Computed values

LaCl3(10-10), reaction La(SCH3)* + Cl* + CH3SH(g) → La(SCH3)2* + HCl(g) at a top La atom (originally bonded to 8 Cl), 1.96 nm² cell / ωB97M-V//r2SCAN+rVV10 (remark: not checked against measurements) / reaction energy of the ligand's uptake 0.47 eV
AlF3/α-AlF3(01-12) with one AlF3 unit added, reaction Al(CF3COO)2* + F* + CF3COOH(g) → Al(CF3COO)3* + HF(g) at the added Al atom (originally bonded to 5 F), 1.92 nm² cell / r2SCAN+rVV10 (remark: not checked against measurements; a state may be metastable) / reaction energy of the ligand's uptake 0.03 eV
β-PbF2(111) slab, reaction Pb(Me2amd)* + F* + H(Me2amd)(g) → Pb(Me2amd)2* + HF(g) (Me2amd = N,N'-dimethylacetamidinate) at a top Pb atom (originally bonded to 7 F), 1.35 nm² cell / r2SCAN+rVV10 (remark: not checked against measurements; may include a rearrangement of the surface) / reaction energy of the ligand's uptake 0.77 eV
clean Cr2O3(01-12), reaction Cr(CH3COO)* + CH3COOH(g) → Cr(CH3COO)2* + H* (on O) at a top Cr atom (originally bonded to 5 O), 1.32 nm² cell / rev-vdW-DF2//r2SCAN+rVV10 (remark: not checked against measurements; a state may be metastable) / reaction energy of the ligand's uptake -1.87 eV
GaN(0001), with three F for every four top Ga atoms, reaction Ga* + F* + HBr(g) → GaBr* + HF(g) at a top Ga atom (originally bonded to 3 N and 3 F), 1.40 nm² cell / RPBE//r2SCAN+rVV10 (remark: not checked against measurements; the polar slab has an unscreened field) / reaction energy of the ligand's uptake -0.50 eV
GaF3(01-12) at its sixfold site, reaction Ga(C2H5)2* + F* + Zn(C2H5)2(g) → Ga(C2H5)3* + ZnF(C2H5)(g) at a top Ga atom (originally bonded to 6 F), 2.01 nm² cell / HSE06-D3(BJ)//r2SCAN+rVV10 (remark: not checked against measurements; a state may be metastable) / reaction energy of the ligand's uptake -0.08 eV
fluorinated rutile SnO2 (110) facet with 9.3 × 10¹⁴ F atoms/cm², reaction Sn* + F* + Hdmae(g) → Sn(dmae)* + HF(g) (dmae = 2-dimethylaminoethoxide) at a top Sn atom (originally bonded to 5 O and 1 F), 1.29 nm² cell / HSE06-D3(BJ)//r2SCAN+rVV10 (remark: not checked against measurements; a ligand is more a radical than an anion; a state may be metastable; its electronic state is in doubt; sensitive to the slab's thickness) / reaction energy of the ligand's uptake -0.50 eV
(100) surface of β-ZrF4 with one ZrF4 unit added, reaction Zr(HCOO)* + F* + HCOOH(g) → Zr(HCOO)2* + HF(g) at the added Zr atom (originally bonded to 6 F), 1.54 nm² cell / RPBE//r2SCAN+rVV10 (remark: not checked against measurements) / reaction energy of the ligand's uptake 0.23 eV
adsorbate-free α-Al2O3(0001), reaction AlCl3(NMe3)* + NMe3(g) → AlCl3(NMe3)2* at a top Al atom (originally bonded to 3 O), 1.37 nm² cell / RPBE//r2SCAN+rVV10 (remark: not checked against measurements; a state may be metastable) / reaction energy of the ligand's uptake 0.24 eV
fivefold-coordinated site on CrF3(01-12), reaction Cr(CH3)* + F* + CH4(g) → Cr(CH3)2* + HF(g) at a top Cr atom (originally bonded to 5 F), 1.27 nm² cell / HSE06-D3(BJ)//r2SCAN+rVV10 (remark: not checked against measurements; a state may be metastable) / reaction energy of the ligand's uptake 3.10 eV
α-PdCl2 (110), reaction Pd(OH)* + Cl* + H2O(g) → Pd(OH)2* + HCl(g) at a top Pd atom (originally bonded to 4 Cl), 1.55 nm² cell / RPBE//r2SCAN+rVV10 (remark: not checked against measurements) / reaction energy of the ligand's uptake 0.67 eV
clean β-Ga2O3(010), reaction Ga* + Hacac(g) → Ga(acac)* + H* (on O) at a top Ga atom (originally bonded to 3 O), 1.37 nm² cell / rev-vdW-DF2//r2SCAN+rVV10 (remark: not checked against measurements; the surface is metastable, as it has a lower form) / reaction energy of the ligand's uptake -3.28 eV